Simulation summary

## FeSi2 (space group Fm-3m)
HSEsol results
N(E) within ~0.2 eV of E$_F$: 0.680 states/eV per atom
mean magnitude of the group velocity on the Fermi surface: 5.381 10⁵ m/s

## La4AsPI4 (space group C2/m)
rVV10 results
N(E) within ~0.2 eV of E$_F$: 0.389 states/eV per atom

## IrPtAl4 (space group C2/m)
optB88-vdW results
N(E) within ~0.2 eV of E$_F$: 0.272 states/eV per atom

## Hg4CdS3Se2 (space group I4mm)
vdW-DF-cx results
N(E) within ~0.2 eV of E$_F$: 0.381 states/eV per atom

## Au$_5$Al (space group P$\bar{6}$2m, no. 189)
DFT-r2SCAN results
N(E) within ~0.2 eV of E$_F$: 0.285 states/eV per atom
ħω_p (directional average): 7.632 eV
bare in-plane plasma frequency ω$_p$,ab: 7.065 eV
c-axis Drude plasma frequency: 8.654 eV
orientation-averaged ρλ product: 10.26 10⁻¹⁶ Ω m²
ρλ perpendicular to the c-axis: 11.64 10⁻¹⁶ Ω m²

## La$_2$NiGaC (space group P4/mmm, no. 123)
HISS results
remark: doubtful: a missing or small moment may come from starting with too little spin, or none
N(E) within ~0.2 eV of E$_F$: 0.569 states/eV per atom

## CFeMgNi2 (space group P4/mmm, tetragonal), uniaxially strained by -0.5% along [100]
MS-PBEl results
N(E) within ~0.2 eV of E$_F$: 0.629 states/eV per atom
DOS spin polarization near E$_F$: 42.23 %
largest atomic spin magnetic moment: 1.803 μ_B

## Mo3W5 (space group Pmm2)
DFT-PBEsol results
N(E) within ~0.2 eV of E$_F$: 0.399 states/eV per atom
modulus of rigidity (Hill average): 129.3 GPa
isotropic Young's modulus in the Voigt–Reuss–Hill (VRH) scheme: 339.3 GPa
Poisson's ratio ν$_H$ in the Hill approximation: 0.312
longitudinal wave velocity of the polycrystalline aggregate: 5.465 km/s
transverse elastic wave velocity in the polycrystal: 2.856 km/s

## TaMo5 (space group Cmmm), at 5 GPa
HSEsol results
N(E) within ~0.2 eV of E$_F$: 0.411 states/eV per atom

## alpha-Ti (space group P63/mmc), -2.4% biaxial strain in the (10-10) plane
AM05 results
N(E) within ~0.2 eV of E$_F$: 1.210 states/eV per atom
mean magnitude of the group velocity on the Fermi surface: 2.615 10⁵ m/s
ΔE vs. the undeformed cell: 12.99 meV/atom
avg. in-plane stress (+ = tension): -4.301 GPa

## Zr$_2$W$_2$C$_3$ (space group R$\bar{3}$m, no. 166)
r2SCAN+rVV10 results
N(E) within ~0.2 eV of E$_F$: 0.347 states/eV per atom

## Ge3Si3C2 (space group Pmm2), at 1.5 GPa
DFT (LDA) results
N(E) within ~0.2 eV of E$_F$: 0.079 states/eV per atom

## Al4Sb3As (space group R-3m), at 3 GPa
r2SCAN+SOC results
N(E) within ~0.2 eV of E$_F$: 0.384 states/eV per atom

## Ru2Co (space group P-62m)
r2SCAN+rVV10 results
N(E) within ~0.2 eV of E$_F$: 1.148 states/eV per atom

## CaAu$_2$AgZn$_2$ (space group P$\bar{3}$m1, no. 164), (0001) plane strained biaxially by -2%
r2SCAN+SOC results
N(E) within ~0.2 eV of E$_F$: 0.344 states/eV per atom
ΔE vs. the undeformed cell: 8.787 meV/atom
avg. in-plane stress (+ = tension): -3.647 GPa

## RuIr$_4$ (space group R$\bar{3}$m, no. 166)
HSE03 results
N(E) within ~0.2 eV of E$_F$: 0.721 states/eV per atom